Within PBEsol, polar ZrO2 (Pca2_1, No. 29) with 12.5% overall cation-site La occupancy built up by successively filling adjacent cation layers parallel to the bc plane and 3.12% of the O positions left empty to compensate (relaxed lattice, Zr28La4O62 simulation cell) (remark: not checked against measurements; a more distorted form of the stress-free polar phase is lower) is found to have an orientationally averaged ε∞ of 5.40. Within B2GP-PLYP-D3(BJ)//ωB97X-D3(BJ), dissociative ionization of gaseous TaH2F2 into TaHF2 + H⁺ + 2 e⁻ by electron impact (remark: not checked against measurements; a ground state's spin is unsure) is found to have a thermodynamic threshold energy at 0 K of 16.57 eV. Within ωB97X-D3(BJ), the transition state of the gas-phase reaction Si(CH3)2(N(CH3)2)2 + cyclo[CH2SiH2CH2SiH2] → Si(CH3)2(N(CH3)2)(CH2SiH2CH2SiH2N(CH3)2) (singlet path; second reactant: a molecular model of a carbosilane ring of two Si; surface modeled: a low-k organosilicate) is found to have a magnitude of ν_imag of 144 cm^-1 and a sum of Hirshfeld atomic charges Σq over the fragment from reactant 1 of 0.23 e. the gas-phase dissociation CuF(OH) → CuF + OH was studied in PBE0-D3(BJ)//ωB97X-D3(BJ) (remark: not checked against measurements; the double hybrid and the other functionals disagree), where its dissociation energy at 0 K equals 2.93 eV. Within r2SCAN+rVV10, a substrate-free ZrO2 film with a thickness of 12 cation layers, cut parallel to the (001) plane of the polar Pca21 crystal (c as polar axis, F⁻ bound to the positive polar surface and F on O sites of the negative one, areal density 1 per 27 Å² each) (remark: not checked against measurements) is found to have a fraction of the bulk polar displacement present at the slab centre, along the bulk polar direction of 108 %, a magnitude of the in-plane cation–anion polar displacement at the film center of 0.003 Å and a polar shift of the cation sublattice against the anion sublattice at the slab center, toward the positive face of 0.313 Å. Ru growth on Ru(0001) by thermal ALD with an EBBDRu/O2/CH3OH pulse sequence (doses: 10 Pa for 2 s then 100 Pa for 10 s then 100 Pa for 10 s, with 5 s purges, PhEt: ethylbenzene) was studied in a mean-field microkinetic model on optB88-vdW//rev-vdW-DF2 (worse than guessing on published processes) (remark: this model missed its lab check; the precursor already loosens a ligand as it lands; the model has no sink for the precursor's carbon, so any that stays limits growth; no sign that the precursor is stable), where its high-temperature end of the ALD window for a scan from 50 to 400 °C equals 400 °C. Within transition-state theory with Eckart tunneling on r2SCAN-D4//ωB97X-D3(BJ), the gas-phase silylation Ta((CH3)3CN)(N(CH3)2)3 + SiH4 → Ta((CH3)3CN)(N(CH3)2)2(SiH3) + HN(CH3)2 (remark: not checked against measurements) is found to have a log10 k at 100 °C (high-pressure limit, k in cm³ molecule⁻¹ s⁻¹) of -28.0, a log10 k at 200 °C (high-pressure limit, k in cm³ molecule⁻¹ s⁻¹) of -24.7, a log10 k at 300 °C (high-pressure limit, k in cm³ molecule⁻¹ s⁻¹) of -22.6 and a log10 k at 400 °C (high-pressure limit, k in cm³ molecule⁻¹ s⁻¹) of -21.0. Within rev-vdW-DF2, solid Ta(C8H5F3NO)(OiPr)4 (C8H5F3NO has SMILES [O-]C(=Cc1ccccn1)C(F)(F)F) (molecular crystal, space group P21/c, 4 formula units per primitive cell, hypothetical packing copied from the Nb analogue) is found to have an average Ta–O bond length of 1.955 Å, an average Ta–N bond length of 2.362 Å, a nearest F–H distance between neighboring molecules of 2.40 Å, a nearest C–H distance between neighboring molecules of 2.78 Å, a nearest O–H distance between neighboring molecules of 2.52 Å and a nearest Ta–C distance between neighboring molecules of 4.39 Å. Within RPBE//rev-vdW-DF2, CH2C(ads) on TiSi(210) (Si-term., b < c < a) (remark: the same calculation in rev-vdW-DF2 missed its lab check) is found to have a formation energy referenced to gas-phase CH4 and H2 of 2.93 eV. The reaction O-[C4H12NSi]* + MoF6 → O-MoF5* + [C4H12NSi]F at a full inhibitor layer of bis(dimethylamino)dimethylsilane (bound by SiMe2(NMe2)2 + H* → SiC4H12N* + C2H7N; 1.8 per nm²), less one molecule per cell, on amorphous Al2O3 surface bearing 7.2 OH groups per nm² (1.11 nm² supercell, gas pressure 10 Pa) was studied in transition-state theory on rev-vdW-DF2//r2SCAN+rVV10 (remark: not checked against measurements; from a constrained structure, not a true saddle; one patch of a glass that a learned potential made; other bonds change too; the slab has a lower form; with estimated vibrations), where its log10 of the net rate per site in s⁻¹ at 250 °C, ignoring competing reactions equals -2.7, its log10 of the net rate per site in s⁻¹ at 400 °C, ignoring competing reactions equals -2.3 and its log10 of the net rate per site in s⁻¹ at 550 °C, ignoring competing reactions equals -2.0. an isolated pair of neutral Cu and As atoms (lowest electronic state found, relative to the separate atoms) was studied in scalar-relativistic LDA (remark: not checked against measurements), where its interatomic potential at 1.2 Å equals 34.26 eV, its interatomic potential at 1.3 Å equals 20.05 eV, its interatomic potential at 1.4 Å equals 11.14 eV, its interatomic potential at 1.5 Å equals 5.481 eV, its interatomic potential at 1.6 Å equals 1.896 eV and its interatomic potential at 1.8 Å equals -1.708 eV. The reaction N-AlMe2* + N2H4 → N-AlMe(NHNH2)* + CH4 (co-reactant's ligand exchange; following N-H* + AlMe3 → N-AlMe2* + CH4; the grafted Al is bonded to one N and one NH2 of the surface) on AlN(10-10), with one NH2 on each top Al and one H on each top N (0.93 nm² cell) was studied in r2SCAN+rVV10, where its new Al-N bond length in the product equals 1.80 Å and its new H-N bond length in the product equals 1.02 Å. An O atom (neighbours Ga at 1.85 Å (which has 4 O), Ga at 1.96 Å (4 O), Ga at 2.07 Å (5 O); 2.6 Å from the defect) at an O vacancy (charge +1; the missing O was bonded to 3 Ga; nearest metals Ga at 1.7 Å, Ga at 2.3 Å, Ga at 3.1 Å, Ga at 3.3 Å and Ga at 3.6 Å) in amorphous Ga2O3 was studied in HSE06 on r2SCAN geometries (remark: not checked against measurements; a learned potential made the glass; this form is never the stable one in HSE06), where its isotropic component of the ¹⁷O hyperfine tensor equals -55.8 MHz, its smallest-magnitude ¹⁷O A-tensor principal component equals -47.0 MHz, its ¹⁷O hyperfine principal value (intermediate in magnitude) equals -47.7 MHz and its oxygen-17 principal hyperfine parameter A of largest magnitude equals -72.5 MHz. Within B2GP-PLYP-D3(BJ)//ωB97X-D3(BJ), electron-impact ion-pair formation from gas-phase AcOH giving rearranged CH2C(O)OH⁺ and H⁻ (parent molecule: acetic acid) (remark: not checked against measurements) is found to have a thermodynamic threshold energy at 0 K of 11.77 eV. Within RPBE-D3//r2SCAN+rVV10, RuO4/a-SiO2 with 4.1 surface Si-CH3 groups per nm² (0.69 intact molecules per nm²) (remark: not checked against measurements; one small patch, and a learned potential made the glass; at best metastable, as a reacted form is lower in r2SCAN+rVV10) is found to have an adsorption energy (negative if bound) of -0.57 eV. Within HSE06, gamma AlTi (crystal structure from r2SCAN) is found to have a Sharvin conductance per unit area through the (001) plane of 0.654 ×10¹⁵ S/m², a Sharvin conductance per unit area through the (100) plane of 0.781 ×10¹⁵ S/m², a Sharvin conductance per unit area through the (110) plane of 0.821 ×10¹⁵ S/m², a Sharvin conductance per unit area through the (101) plane of 0.779 ×10¹⁵ S/m² and a Sharvin conductance per unit area through the (111) plane of 0.820 ×10¹⁵ S/m².